Simulation summary

Formula; Case; Theory; Remark; Triple donor level (2+/3+) above Ev [eV]; Transition level (-/2+) above Ev [eV]
zircon-type ZrSiO4; N-Al pair (NO–AlSi); r2SCAN meta-GGA; the host may rearrange around Al_Si–N_O(+2); 1.21; 1.38